Within HSE, a silver dopant on an indium site in cubic ordered In0.75Al0.25As (P-43m, cubic) (alloy with ordered site occupancies) is found to have an Ag–As nearest-neighbour bond length for charge -2 of 2.56 Å and a displacement of Ag from the lattice site in charge state -2 of 0.01 Å.